Computed values

Task: estimate the ωB97X-D3(BJ) result for the transition state of the gas-phase ligand exchange TiF4 + Ga(CH3)3 → Ti(CH3)F3 + Ga(CH3)2F (singlet path, step 1 of 2).
Answer: Ga-F distance (bond that the reaction forms) 1.97 Å and Ga-F Mayer bond order (bond that the reaction forms) 0.38

Task: estimate the ωB97X-D3(BJ) result for the GaHF2···SiF(CH3)3 product complex formed by gas-phase ligand exchange between GaF3 and SiH(CH3)3 (singlet).
Answer: Ga-F distance (bond that the reaction breaks) 2.07 Å, Ga-F Mayer bond order (bond that the reaction breaks) 0.29, Si-H distance (bond that the reaction breaks) 4.45 Å, Si-H Mayer bond order (bond that the reaction breaks) 0.00, Ga-H distance (bond that the reaction forms) 1.54 Å and Ga-H Mayer bond order (bond that the reaction forms) 0.97